| Crystal | Symmetry | Case | Method | Remark | Result |
|---|---|---|---|---|---|
| SmBi₂O₄Br | P4/mmm, No. 123 | at 600 K | r2SCAN | - | median group velocity of heat-carrying phonons along the direction of lowest thermal conductivity 1.6 km/s; median lifetime of the phonons responsible for heat conduction along the hardest heat-flow direction 26 ps |
| Mn(H₂PO₄)₂·2H₂O | P2₁/c, No. 14 | - | r2SCAN+U+rVV10 | - | Mn a-axis RMS displacement at 298 K 0.106 angstrom; rms displacement of Mn along the b axis at 298 K 0.092 angstrom; 298 K rms displacement ⟨u_c²⟩^(1/2) of manganese atoms 0.097 angstrom; H a-axis RMS displacement at 298 K 0.166 angstrom; rms displacement of H along the b axis at 298 K 0.165 angstrom; 298 K rms displacement ⟨u_c²⟩^(1/2) of hydrogen atoms 0.158 angstrom |
| Mn3AuN | Pm-3m | - | r2SCAN | - | mean onsite force constant of the manganese atoms 176 N/m; mean onsite force constant of the gold atoms 107 N/m; mean onsite force constant of the nitrogen atoms 237 N/m |
| wurtzite-derived Zn₃WN₄ | - | - | r2SCAN | - | mean onsite force constant of the zinc atoms 141 N/m; mean onsite force constant of the tungsten atoms 772 N/m; mean onsite force constant of the nitrogen atoms 282 N/m |
| BaGaAsO | P6₃mc, No. 186 | - | r2SCAN | signs depend on the cell's orientation | electro-optic tensor element r33 1.46 pm/V; electro-optic tensor element r51 0.86 pm/V; electro-optic tensor element r13 -0.11 pm/V |
| AlVO4 | C2/m | - | r2SCAN | - | average energy of the polar longitudinal-optic modes 87 meV |
| stannite Cu₂HgGeS₄ | I4̄2m, No. 121 | - | r2SCAN | - | maximum TSM electromechanical coupling k² 4.3 %; highest e31,f under substrate clamping 0.50 C m⁻²; maximum thin-film energy harvesting figure of merit 1.8 GPa |
| CrRh3 | Pm-3m | Cr 2p core level, reference: chromium, in space group 229 | r2SCAN | - | BE relative to EF 574.95 eV; core-level binding energy shift 0.69 eV; initial-state contribution to the binding energy shift -0.72 eV; screening correction to the initial-state core-level shift 1.41 eV |